Relaxed structures from a DFT study of interstitial F at the 1/2⟨110⟩ 60° dislocation in Au (Fm-3m)

They can include metastable forms and reference structures, such as a clean host or a free molecule. Learned potentials proposed many of the starting structures, and made any amorphous part.

The defect in the dipole's cell (Au630F), relaxed in PBEsol with the first 420 atoms held:
631
Lattice="43.9403 0 -0.7218 1.2405 28.2963 0.7132 0 0 8.6613" pbc="T T T"
Au 20.598 1.246 -0.286
Au 22.343 3.484 -0.265
Au 42.462 10.467 -0.264
Au 44.093 12.923 -0.321
Au 29.203 5.614 -0.243
Au 34.266 5.583 -0.192
Au 24.117 5.735 -0.234
Au 30.933 7.942 -0.177
Au 25.957 8.037 -0.189
Au 40.888 8.031 -0.162
Au 37.557 10.347 -0.157
Au 39.33 5.637 -0.109
Au 35.922 7.942 -0.146
Au 32.637 10.303 -0.128
Au 27.719 10.375 -0.126
Au 42.842 3.41 -0.025
Au 24.541 12.894 -0.036
Au 21.354 15.452 0.074
Au 19.93 20.302 0.224
Au 3.418 10.666 0.269
Au 21.758 22.606 0.272
Au 1.867 8.208 0.388
Au 1.799 15.387 0.369
Au 20.11 27.293 0.397
Au 0.494 5.775 0.713
Au 2.457 1.239 0.805
Au 4.097 3.591 0.917
Au 7.662 1.351 1.085
Au 18.012 1.334 1.193
Au 12.848 1.4 1.218
Au 24.919 3.391 1.15
Au 19.751 3.582 1.217
Au 31.735 5.588 1.218
Au 26.666 5.664 1.198
Au 21.545 5.822 1.233
Au 5.761 5.899 1.224
Au 43.357 8.107 1.224
Au 40.011 10.398 1.245
Au 41.647 12.837 1.196
Au 43.294 15.285 1.17
Au 9.334 3.659 1.262
Au 14.542 3.7 1.284
Au 36.798 5.597 1.295
Au 16.305 5.97 1.303
Au 33.429 7.931 1.283
Au 28.44 7.978 1.257
Au 38.409 7.977 1.301
Au 23.492 8.119 1.263
Au 18.646 8.322 1.307
Au 30.175 10.324 1.317
Au 35.1 10.313 1.308
Au 25.274 10.454 1.323
Au 43.805 1.14 1.448
Au 40.27 3.332 1.357
Au 41.872 5.698 1.374
Au 11.007 5.981 1.366
Au 9.122 8.33 1.445
Au 13.89 8.419 1.369
Au 20.42 10.669 1.357
Au 15.572 10.831 1.417
Au 22.11 13.006 1.426
Au 10.721 10.801 1.496
Au 12.356 13.234 1.533
Au 17.24 13.196 1.471
Au 23.786 15.341 1.499
Au 18.917 15.545 1.533
Au 4.005 22.616 1.545
Au 2.067 27.171 1.468
Au 5.866 10.718 1.619
Au 7.485 13.149 1.627
Au 9.132 15.587 1.625
Au 14.023 15.634 1.564
Au 20.619 17.889 1.6
Au 10.79 18.008 1.618
Au 15.715 18.008 1.606
Au 7.477 20.34 1.625
Au 12.456 20.394 1.639
Au 9.081 22.722 1.625
Au 5.604 24.982 1.56
Au 7.237 27.334 1.633
Au 4.296 8.295 1.67
Au 4.246 15.476 1.737
Au 5.88 17.917 1.686
Au 2.531 20.204 1.712
Au 17.445 20.357 1.665
Au 14.144 22.739 1.703
Au 19.211 22.674 1.725
Au 10.732 25.063 1.705
Au 0.971 10.565 1.813
Au 2.598 13.026 1.765
Au 0.98 17.745 1.847
Au 20.953 24.951 1.775
Au 15.841 25.058 1.786
Au 22.688 27.201 1.808
Au 12.407 27.382 1.825
Au 17.54 27.356 1.858
Au 1.488 3.501 2.22
Au 3.093 5.848 2.314
Au 5.052 1.319 2.366
Au 20.598 1.246 2.601
Au 10.262 1.38 2.627
Au 22.343 3.484 2.622
Au 6.723 3.623 2.591
Au 29.203 5.614 2.644
Au 42.462 10.467 2.623
Au 44.093 12.923 2.566
Au 15.429 1.388 2.66
Au 11.938 3.695 2.737
Au 17.148 3.66 2.698
Au 34.266 5.583 2.695
Au 24.117 5.735 2.653
Au 18.942 5.908 2.709
Au 30.933 7.942 2.711
Au 35.922 7.942 2.741
Au 25.957 8.037 2.698
Au 40.888 8.031 2.725
Au 21.054 8.219 2.725
Au 37.557 10.347 2.73
Au 39.33 5.637 2.779
Au 8.383 5.939 2.796
Au 13.651 5.997 2.784
Au 11.514 8.386 2.846
Au 16.263 8.397 2.781
Au 32.637 10.303 2.759
Au 27.719 10.375 2.761
Au 22.843 10.556 2.78
Au 17.998 10.77 2.828
Au 42.842 3.41 2.863
Au 13.146 10.839 2.897
Au 24.541 12.894 2.851
Au 19.678 13.114 2.891
Au 14.798 13.238 2.943
Au 1.439 22.538 2.922
Au 3.031 24.902 2.941
Au 6.713 8.3 2.967
Au 8.297 10.752 2.992
Au 9.92 13.196 3.019
Au 21.354 15.452 2.961
Au 11.576 15.624 3.033
Au 16.472 15.608 2.99
Au 18.173 17.963 3.049
Au 6.548 22.679 3.028
Au 4.653 27.264 2.984
Au 5.044 13.1 3.134
Au 6.69 15.538 3.118
Au 8.333 17.971 3.086
Au 13.252 18.023 3.052
Au 4.998 20.283 3.091
Au 19.93 20.302 3.111
Au 9.963 20.378 3.069
Au 14.952 20.387 3.098
Au 11.613 22.74 3.112
Au 8.168 25.039 3.072
Au 3.418 10.666 3.156
Au 3.428 17.845 3.199
Au 21.758 22.606 3.159
Au 16.676 22.719 3.165
Au 18.393 25.019 3.232
Au 13.289 25.069 3.204
Au 9.827 27.364 3.191
Au 1.867 8.208 3.275
Au 1.799 15.387 3.256
Au 20.11 27.293 3.284
Au 14.975 27.384 3.3
Au 0.494 5.775 3.6
Au 2.457 1.239 3.692
Au 4.097 3.591 3.804
Au 7.662 1.351 3.972
Au 24.919 3.391 4.037
Au 18.012 1.334 4.08
Au 12.848 1.4 4.105
Au 19.751 3.582 4.104
Au 9.334 3.659 4.149
Au 31.735 5.588 4.105
Au 26.666 5.664 4.085
Au 21.545 5.822 4.12
Au 5.761 5.899 4.111
Au 28.44 7.978 4.144
Au 43.357 8.107 4.111
Au 40.011 10.398 4.132
Au 41.647 12.837 4.083
Au 43.294 15.285 4.057
Au 40.27 3.332 4.244
Au 14.542 3.7 4.171
Au 36.798 5.597 4.182
Au 16.305 5.97 4.191
Au 33.429 7.931 4.17
Au 38.409 7.977 4.188
Au 23.492 8.119 4.15
Au 18.646 8.322 4.194
Au 30.175 10.324 4.204
Au 35.1 10.313 4.195
Au 25.274 10.454 4.21
Au 20.42 10.669 4.245
Au 43.805 1.14 4.335
Au 41.872 5.698 4.261
Au 11.007 5.981 4.253
Au 9.122 8.33 4.332
Au 13.89 8.419 4.257
Au 15.572 10.831 4.304
Au 22.11 13.006 4.313
Au 10.721 10.801 4.383
Au 12.356 13.234 4.42
Au 17.24 13.196 4.358
Au 23.786 15.341 4.386
Au 18.917 15.545 4.42
Au 4.005 22.616 4.433
Au 5.604 24.982 4.447
Au 2.067 27.171 4.355
Au 5.866 10.718 4.506
Au 7.485 13.149 4.514
Au 9.132 15.587 4.512
Au 14.023 15.634 4.451
Au 20.619 17.889 4.487
Au 10.79 18.008 4.505
Au 15.715 18.008 4.493
Au 7.477 20.34 4.512
Au 12.456 20.394 4.526
Au 9.081 22.722 4.512
Au 7.237 27.334 4.52
Au 4.296 8.295 4.557
Au 4.246 15.476 4.624
Au 5.88 17.917 4.573
Au 2.531 20.204 4.599
Au 17.445 20.357 4.552
Au 14.144 22.739 4.59
Au 19.211 22.674 4.612
Au 10.732 25.063 4.592
Au 0.971 10.565 4.7
Au 2.598 13.026 4.652
Au 0.98 17.745 4.734
Au 20.953 24.951 4.662
Au 15.841 25.058 4.673
Au 22.688 27.201 4.695
Au 12.407 27.382 4.712
Au 17.54 27.356 4.746
Au 1.488 3.501 5.107
Au 3.093 5.848 5.201
Au 5.052 1.319 5.253
Au 20.598 1.246 5.488
Au 10.262 1.38 5.514
Au 15.429 1.388 5.547
Au 22.343 3.484 5.51
Au 6.723 3.623 5.478
Au 29.203 5.614 5.531
Au 24.117 5.735 5.54
Au 42.462 10.467 5.51
Au 44.093 12.923 5.453
Au 11.938 3.695 5.624
Au 17.148 3.66 5.586
Au 34.266 5.583 5.582
Au 18.942 5.908 5.596
Au 30.933 7.942 5.598
Au 35.922 7.942 5.628
Au 25.957 8.037 5.586
Au 40.888 8.031 5.612
Au 21.054 8.219 5.612
Au 32.637 10.303 5.647
Au 37.557 10.347 5.617
Au 27.719 10.375 5.648
Au 39.33 5.637 5.666
Au 8.383 5.94 5.683
Au 13.651 5.997 5.671
Au 11.514 8.386 5.733
Au 16.263 8.397 5.668
Au 22.843 10.556 5.667
Au 17.998 10.77 5.715
Au 24.541 12.894 5.738
Au 42.842 3.41 5.75
Au 13.145 10.839 5.784
Au 19.678 13.114 5.778
Au 14.798 13.238 5.83
Au 21.354 15.452 5.848
Au 1.439 22.538 5.809
Au 3.031 24.902 5.828
Au 6.713 8.3 5.855
Au 8.297 10.752 5.879
Au 9.92 13.196 5.906
Au 11.576 15.624 5.92
Au 16.472 15.608 5.877
Au 13.252 18.023 5.939
Au 18.173 17.963 5.936
Au 6.548 22.679 5.916
Au 4.653 27.264 5.871
Au 3.418 10.666 6.043
Au 5.044 13.1 6.021
Au 6.69 15.538 6.005
Au 8.333 17.971 5.973
Au 4.998 20.283 5.978
Au 19.93 20.302 5.998
Au 9.963 20.378 5.956
Au 14.952 20.387 5.985
Au 21.758 22.606 6.046
Au 11.613 22.74 5.999
Au 8.168 25.039 5.959
Au 1.799 15.387 6.143
Au 3.428 17.845 6.086
Au 16.676 22.719 6.052
Au 18.393 25.019 6.119
Au 13.289 25.069 6.091
Au 9.827 27.364 6.078
Au 1.867 8.208 6.162
Au 20.11 27.293 6.171
Au 14.975 27.384 6.187
Au 0.494 5.775 6.487
Au 2.457 1.239 6.579
Au 4.097 3.591 6.692
Au 7.662 1.351 6.859
Au 24.919 3.391 6.925
Au 43.294 15.285 6.944
Au 18.012 1.334 6.968
Au 12.848 1.4 6.992
Au 19.751 3.582 6.991
Au 9.334 3.659 7.037
Au 31.735 5.588 6.992
Au 26.666 5.664 6.973
Au 21.545 5.822 7.007
Au 5.761 5.899 6.998
Au 28.44 7.978 7.031
Au 23.492 8.119 7.038
Au 43.357 8.107 6.999
Au 40.011 10.398 7.019
Au 41.647 12.837 6.971
Au 40.27 3.332 7.131
Au 14.542 3.7 7.058
Au 36.798 5.597 7.069
Au 41.872 5.698 7.149
Au 11.007 5.981 7.14
Au 16.305 5.97 7.078
Au 33.429 7.931 7.057
Au 38.409 7.977 7.075
Au 18.646 8.322 7.081
Au 13.89 8.419 7.144
Au 30.175 10.324 7.091
Au 35.1 10.313 7.083
Au 25.274 10.454 7.098
Au 20.42 10.669 7.131
Au 43.805 1.14 7.223
Au 9.122 8.33 7.219
Au 15.572 10.831 7.191
Au 22.11 13.006 7.2
Au 17.24 13.196 7.245
Au 2.067 27.171 7.242
Au 10.721 10.801 7.27
Au 12.356 13.234 7.307
Au 23.786 15.341 7.274
Au 18.917 15.545 7.307
Au 14.023 15.634 7.338
Au 4.005 22.616 7.32
Au 5.604 24.982 7.334
Au 4.296 8.295 7.444
Au 5.866 10.718 7.393
Au 7.485 13.149 7.402
Au 9.132 15.587 7.399
Au 20.619 17.889 7.374
Au 10.79 18.008 7.392
Au 15.715 18.008 7.38
Au 7.477 20.34 7.399
Au 12.456 20.394 7.413
Au 17.445 20.357 7.439
Au 9.081 22.722 7.399
Au 7.237 27.334 7.407
Au 2.598 13.026 7.539
Au 4.246 15.476 7.511
Au 5.88 17.917 7.461
Au 2.531 20.204 7.486
Au 14.144 22.739 7.477
Au 19.211 22.674 7.499
Au 20.953 24.951 7.549
Au 10.732 25.063 7.479
Au 0.971 10.565 7.586
Au 0.98 17.745 7.621
Au 15.841 25.058 7.56
Au 22.688 27.201 7.582
Au 12.407 27.382 7.599
Au 17.54 27.356 7.633
Au 1.488 3.502 7.994
Au 5.052 1.319 8.14
Au 3.093 5.848 8.088
Au 10.262 1.38 8.401
Au 15.429 1.388 8.434
Au 6.723 3.623 8.365
Au 11.938 3.695 8.511
Au 17.148 3.66 8.472
Au 18.942 5.908 8.483
Au 21.054 8.219 8.499
Au 8.383 5.939 8.569
Au 13.651 5.997 8.558
Au 11.514 8.386 8.62
Au 16.263 8.397 8.555
Au 22.843 10.556 8.554
Au 17.998 10.77 8.602
Au 6.713 8.3 8.741
Au 13.146 10.839 8.671
Au 19.678 13.114 8.665
Au 14.798 13.238 8.717
Au 1.439 22.538 8.695
Au 3.031 24.902 8.715
Au 8.297 10.752 8.766
Au 9.92 13.196 8.793
Au 11.576 15.624 8.807
Au 16.472 15.608 8.764
Au 13.252 18.023 8.826
Au 18.173 17.963 8.823
Au 9.963 20.378 8.843
Au 6.548 22.679 8.802
Au 8.168 25.039 8.846
Au 4.653 27.264 8.757
Au 5.044 13.1 8.908
Au 6.69 15.538 8.892
Au 8.333 17.971 8.86
Au 4.998 20.283 8.865
Au 14.952 20.387 8.872
Au 11.613 22.74 8.886
Au 16.676 22.719 8.939
Au 3.428 17.845 8.973
Au 18.393 25.019 9.006
Au 13.289 25.069 8.977
Au 9.827 27.364 8.965
Au 14.975 27.384 9.074
Au 30.91 0.949 -0.359
Au 25.764 1.066 -0.354
Au 36.06 0.975 -0.251
Au 27.489 3.325 -0.305
Au 32.597 3.253 -0.267
Au 37.707 3.29 -0.152
Au 39.205 12.769 -0.186
Au 40.851 15.207 -0.204
Au 42.482 17.643 -0.231
Au 41.223 1.06 -0.065
Au 29.415 12.726 -0.065
Au 34.311 12.686 -0.103
Au 35.976 15.091 -0.089
Au 37.624 17.535 -0.076
Au 39.229 20.003 -0.076
Au 31.091 15.085 -0.015
Au 26.218 15.233 0.035
Au 32.764 17.463 0.025
Au 27.913 17.574 0.094
Au 23.057 17.781 0.142
Au 29.661 19.911 0.138
Au 34.47 19.858 0.05
Au 24.835 20.106 0.197
Au 31.457 22.221 0.163
Au 26.745 22.428 0.231
Au 37.6 22.382 0.186
F 33.689 22.45 0.186
Au 28.668 24.703 0.243
Au 34 24.79 0.232
Au 23.519 24.873 0.309
Au 30.433 26.963 0.276
Au 35.667 26.985 0.338
Au 25.265 27.123 0.333
Au 39.197 24.712 0.393
Au 42.808 22.482 0.571
Au 40.83 27.027 0.559
Au 44.395 24.824 0.693
Au 33.479 0.931 1.132
Au 28.342 0.994 1.073
Au 23.176 1.153 1.121
Au 30.048 3.275 1.147
Au 35.146 3.258 1.228
Au 41.629 20.017 1.238
Au 38.631 1.003 1.293
Au 36.76 12.719 1.306
Au 38.414 15.148 1.299
Au 40.047 17.582 1.297
Au 31.861 12.688 1.364
Au 26.973 12.795 1.393
Au 33.532 15.07 1.394
Au 35.198 17.467 1.424
Au 36.838 19.941 1.447
Au 28.65 15.139 1.455
Au 30.337 17.489 1.509
Au 32.078 19.87 1.543
Au 25.488 17.672 1.566
Au 27.262 20.012 1.619
Au 31.283 24.646 1.638
Au 22.391 20.209 1.659
Au 29.199 22.357 1.702
Au 24.258 22.514 1.697
Au 36.603 24.693 1.727
Au 26.083 24.791 1.723
Au 27.849 27.038 1.739
Au 40.224 22.427 1.759
Au 33.013 26.942 1.753
Au 35.305 22.298 1.918
Au 38.229 26.989 1.879
Au 41.8 24.763 1.998
Au 43.419 27.092 2.115
Au 30.908 0.94 2.534
Au 25.762 1.069 2.531
Au 44.038 20.098 2.546
Au 36.028 0.937 2.642
Au 32.597 3.248 2.621
Au 27.487 3.327 2.58
Au 37.698 3.28 2.739
Au 39.204 12.77 2.701
Au 40.852 15.203 2.682
Au 42.484 17.64 2.656
Au 41.211 1.058 2.825
Au 29.415 12.726 2.823
Au 34.311 12.687 2.783
Au 35.976 15.093 2.796
Au 37.62 17.535 2.812
Au 39.227 19.978 2.806
Au 31.091 15.086 2.873
Au 26.218 15.232 2.922
Au 32.767 17.462 2.916
Au 34.441 19.861 2.929
Au 27.915 17.575 2.982
Au 23.058 17.781 3.029
Au 29.687 19.934 3.031
Au 31.851 22.304 3.017
Au 24.838 20.106 3.086
Au 26.756 22.433 3.129
Au 37.729 22.385 3.128
Au 33.856 24.561 3.051
Au 28.651 24.726 3.14
Au 23.515 24.875 3.194
Au 35.588 26.88 3.239
Au 30.43 26.961 3.164
Au 25.263 27.126 3.218
Au 39.187 24.733 3.291
Au 42.806 22.481 3.458
Au 40.808 27.028 3.453
Au 44.398 24.824 3.579
Au 33.46 0.906 4.013
Au 28.336 0.999 3.959
Au 23.176 1.153 4.009
Au 30.045 3.276 4.03
Au 35.138 3.248 4.113
Au 41.63 20.013 4.122
Au 38.596 0.978 4.178
Au 36.76 12.718 4.192
Au 38.413 15.148 4.188
Au 40.049 17.573 4.183
Au 31.861 12.688 4.251
Au 26.974 12.797 4.279
Au 28.652 15.145 4.342
Au 33.534 15.067 4.282
Au 35.202 17.474 4.309
Au 36.811 19.997 4.336
Au 30.34 17.504 4.393
Au 32.08 19.905 4.437
Au 25.49 17.672 4.452
Au 27.273 20.015 4.501
Au 22.388 20.209 4.545
Au 34.29 22.253 4.481
Au 29.314 22.365 4.532
Au 31.249 24.633 4.54
Au 24.257 22.515 4.582
Au 36.399 24.499 4.604
Au 26.068 24.799 4.611
Au 33.012 26.875 4.62
Au 27.842 27.046 4.629
Au 40.237 22.43 4.652
Au 38.133 26.917 4.762
Au 41.81 24.767 4.881
Au 43.423 27.093 4.999
Au 30.9 0.95 5.408
Au 25.762 1.067 5.422
Au 44.035 20.1 5.435
Au 36.019 0.929 5.521
Au 27.487 3.326 5.47
Au 32.593 3.252 5.502
Au 42.483 17.642 5.545
Au 37.696 3.277 5.619
Au 39.204 12.769 5.588
Au 40.852 15.202 5.57
Au 41.215 1.06 5.706
Au 29.414 12.726 5.709
Au 34.311 12.687 5.672
Au 35.977 15.089 5.681
Au 37.619 17.538 5.691
Au 39.229 19.969 5.681
Au 31.09 15.087 5.758
Au 26.218 15.232 5.81
Au 32.765 17.46 5.795
Au 27.915 17.575 5.868
Au 23.057 17.781 5.916
Au 34.452 19.846 5.851
Au 29.687 19.933 5.911
Au 37.736 22.371 5.932
Au 24.835 20.106 5.967
Au 31.854 22.309 5.973
Au 26.742 22.43 5.989
Au 28.65 24.725 6.012
Au 30.427 26.963 6.044
Au 33.843 24.534 6.055
Au 23.515 24.874 6.085
Au 35.564 26.872 6.105
Au 25.263 27.125 6.11
Au 39.202 24.728 6.162
Au 42.794 22.482 6.344
Au 40.822 27.029 6.329
Au 44.397 24.821 6.468
Au 28.34 0.994 6.848
Au 33.465 0.934 6.892
Au 23.176 1.153 6.897
Au 30.045 3.278 6.921
Au 35.141 3.257 6.994
Au 41.621 20.02 7.012
Au 38.632 0.999 7.061
Au 31.861 12.689 7.137
Au 36.76 12.718 7.081
Au 38.413 15.148 7.075
Au 40.046 17.581 7.071
Au 35.273 22.27 7.062
Au 26.974 12.795 7.167
Au 28.65 15.14 7.229
Au 33.532 15.069 7.17
Au 35.201 17.455 7.194
Au 36.851 19.931 7.219
Au 30.336 17.49 7.277
Au 25.488 17.672 7.339
Au 32.081 19.876 7.323
Au 27.257 20.01 7.384
Au 22.39 20.208 7.431
Au 29.178 22.345 7.361
Au 31.269 24.645 7.444
Au 24.254 22.512 7.471
Au 36.579 24.666 7.488
Au 26.083 24.79 7.498
Au 32.995 26.941 7.481
Au 27.848 27.036 7.519
Au 40.209 22.435 7.559
Au 38.225 26.974 7.642
Au 41.804 24.763 7.77
Au 43.424 27.091 7.886
Au 44.035 20.099 8.319

The defect in the perfect supercell (Au243F), relaxed in PBEsol with the first 27 atoms held:
244
Lattice="22.5026 0 1.4436 12.5015 21.2157 1.4436 0 0 8.6613" pbc="T T T"
Au 9.168 2.357 1.444
Au 5.834 4.715 1.444
Au 10.835 4.715 1.444
Au 17.502 7.072 1.444
Au 8.334 4.715 2.887
Au 5.001 7.072 2.887
Au 25.003 7.072 2.887
Au 21.669 9.429 2.887
Au 9.168 2.357 4.331
Au 5.834 4.715 4.331
Au 10.835 4.715 4.331
Au 17.502 7.072 4.331
Au 24.17 9.429 4.331
Au 8.334 4.715 5.774
Au 5.001 7.072 5.774
Au 25.003 7.072 5.774
Au 21.669 9.429 5.774
Au 9.168 2.357 7.218
Au 5.834 4.715 7.218
Au 10.835 4.715 7.218
Au 17.502 7.072 7.218
Au 24.17 9.429 7.218
Au 8.334 4.715 8.661
Au 5.001 7.072 8.661
Au 25.003 7.072 8.661
Au 21.669 9.429 8.661
Au 24.17 9.429 10.105
Au 2.529 0.005 1.431
Au 7.507 0.006 1.442
Au 12.504 0.004 1.448
Au 14.168 2.348 1.448
Au 4.182 2.364 1.438
Au 19.151 2.407 1.422
Au 15.834 4.699 1.449
Au 12.501 7.049 1.447
Au 7.498 7.067 1.442
Au 9.164 9.416 1.44
Au 10.825 11.755 1.445
Au 12.559 13.994 1.403
Au 12.504 21.204 1.447
Au 14.177 9.381 1.45
Au 15.846 11.76 1.453
Au 11.954 16.322 2.641
Au 19.964 0.136 2.811
Au 5.01 0.005 2.886
Au 10.007 0.005 2.888
Au 0.106 0.145 2.886
Au 16.674 2.341 2.888
Au 1.711 2.41 2.885
Au 6.673 2.36 2.887
Au 11.667 2.357 2.889
Au 21.681 2.406 2.876
Au 3.346 4.729 2.887
Au 13.336 4.698 2.891
Au 18.331 4.732 2.888
Au 23.344 4.734 2.881
Au 15.006 7.044 2.889
Au 9.998 7.067 2.888
Au 20.004 7.08 2.885
Au 6.668 9.413 2.883
Au 11.664 9.412 2.891
Au 16.673 9.415 2.889
Au 26.671 9.427 2.885
Au 13.348 11.729 2.902
Au 8.34 11.759 2.877
Au 18.339 11.777 2.89
Au 23.329 11.781 2.885
Au 28.338 11.785 2.887
Au 15.023 14.123 2.893
Au 20.005 14.139 2.89
Au 24.981 14.133 2.882
Au 30.011 14.146 2.897
Au 10.009 14.155 2.899
Au 16.726 16.502 2.899
Au 21.67 16.505 2.89
Au 26.607 16.501 2.866
Au 31.689 16.488 2.931
Au 33.353 18.838 2.93
Au 13.338 18.852 2.895
Au 18.349 18.87 2.887
Au 23.34 18.868 2.892
Au 28.337 18.867 2.875
Au 29.995 21.202 2.875
Au 2.527 0.004 4.34
Au 7.507 0.007 4.329
Au 12.509 -0.001 4.331
Au 14.174 2.341 4.332
Au 4.18 2.365 4.334
Au 19.164 2.403 4.331
Au 15.839 4.694 4.331
Au 20.84 4.74 4.33
Au 7.501 7.067 4.33
Au 12.5 7.056 4.331
Au 22.505 7.082 4.33
Au 9.169 9.422 4.332
Au 14.176 9.389 4.332
Au 19.171 9.427 4.331
Au 10.83 11.79 4.334
Au 15.844 11.767 4.333
Au 20.834 11.781 4.331
Au 25.817 11.772 4.327
Au 12.525 14.104 4.337
Au 17.515 14.132 4.332
Au 22.493 14.138 4.33
Au 27.455 14.113 4.323
Au 14.225 16.492 4.335
Au 19.197 16.504 4.33
Au 24.148 16.501 4.333
Au 29.013 16.49 4.255
F 10.746 17.12 4.321
Au 30.849 18.84 4.345
Au 15.838 18.861 4.33
Au 20.845 18.869 4.331
Au 25.844 18.859 4.332
Au 27.513 21.204 4.336
Au 5.013 0.01 5.776
Au 10.008 0.006 5.772
Au 16.675 2.34 5.774
Au 1.668 2.354 5.774
Au 6.671 2.363 5.775
Au 11.667 2.358 5.773
Au 21.68 2.406 5.783
Au 3.335 4.714 5.776
Au 13.336 4.697 5.772
Au 18.333 4.732 5.773
Au 23.344 4.733 5.778
Au 15.005 7.043 5.774
Au 9.998 7.066 5.774
Au 20.004 7.081 5.776
Au 6.667 9.414 5.778
Au 11.665 9.412 5.774
Au 16.672 9.413 5.774
Au 26.66 9.41 5.774
Au 13.35 11.728 5.765
Au 28.298 11.722 5.775
Au 8.338 11.759 5.788
Au 18.34 11.778 5.774
Au 23.324 11.78 5.776
Au 29.895 13.988 5.777
Au 15.022 14.121 5.774
Au 20.008 14.139 5.774
Au 24.973 14.129 5.776
Au 10.005 14.152 5.772
Au 31.2 16.324 5.792
Au 16.726 16.502 5.763
Au 21.674 16.506 5.774
Au 26.611 16.487 5.776
Au 28.346 18.841 5.778
Au 13.334 18.85 5.768
Au 18.347 18.869 5.771
Au 23.348 18.866 5.774
Au 33.36 19.33 5.781
Au 30.022 21.201 5.774
Au 19.962 0.14 5.854
Au 11.933 16.324 6.028
Au 7.512 0.01 7.216
Au 12.504 0.003 7.215
Au 14.167 2.347 7.214
Au 4.166 2.358 7.217
Au 19.151 2.408 7.242
Au 15.835 4.698 7.213
Au 20.839 4.733 7.224
Au 12.502 7.049 7.215
Au 7.498 7.067 7.219
Au 22.506 7.078 7.22
Au 9.163 9.415 7.222
Au 14.177 9.38 7.214
Au 19.169 9.43 7.218
Au 10.825 11.754 7.222
Au 15.846 11.758 7.213
Au 20.832 11.783 7.22
Au 25.817 11.771 7.224
Au 17.522 14.134 7.212
Au 22.491 14.138 7.222
Au 27.452 14.112 7.23
Au 19.205 16.508 7.212
Au 24.147 16.501 7.218
Au 30.848 18.842 7.213
Au 15.861 18.876 7.219
Au 20.852 18.87 7.211
Au 25.842 18.858 7.22
Au 12.502 21.203 7.212
Au 27.514 21.204 7.215
Au 12.558 13.997 7.265
Au 14.33 16.489 7.263
Au 29.001 16.489 7.304
Au 31.686 16.49 8.633
Au 33.35 18.84 8.626
Au 5.013 0.009 8.655
Au 10.009 0.008 8.662
Au 14.996 0.002 8.662
Au 1.669 2.355 8.659
Au 6.672 2.363 8.659
Au 11.667 2.358 8.662
Au 16.655 2.357 8.662
Au 21.669 2.35 8.661
Au 3.336 4.715 8.658
Au 13.336 4.699 8.662
Au 18.326 4.739 8.662
Au 23.338 4.711 8.661
Au 15.008 7.039 8.662
Au 9.997 7.061 8.661
Au 20.003 7.083 8.661
Au 6.667 9.43 8.662
Au 11.665 9.39 8.663
Au 16.669 9.415 8.662
Au 26.67 9.427 8.664
Au 13.359 11.684 8.663
Au 8.333 11.793 8.663
Au 18.335 11.779 8.662
Au 23.329 11.781 8.666
Au 28.337 11.784 8.664
Au 10.014 14.14 8.666
Au 15.057 14.096 8.663
Au 20.002 14.14 8.662
Au 24.981 14.133 8.67
Au 30.008 14.146 8.658
Au 11.669 16.497 8.666
Au 16.771 16.506 8.66
Au 21.673 16.506 8.661
Au 26.602 16.5 8.691
Au 13.341 18.842 8.662
Au 18.368 18.876 8.659
Au 23.339 18.868 8.658
Au 28.335 18.868 8.68
Au 14.998 21.213 8.66
Au 29.996 21.203 8.678
Au 20.84 4.734 10.098
Au 22.507 7.079 10.102
Au 19.168 9.43 10.104
Au 20.832 11.781 10.105
Au 25.839 11.784 10.106
Au 17.521 14.134 10.113
Au 22.488 14.138 10.106
Au 27.505 14.145 10.107
Au 14.335 16.489 10.056
Au 19.205 16.507 10.109
Au 24.135 16.504 10.109
Au 29.177 16.498 10.11
Au 30.872 18.828 10.11
Au 15.862 18.875 10.102
Au 20.853 18.871 10.106
Au 25.823 18.872 10.108
Au 32.511 21.2 10.107
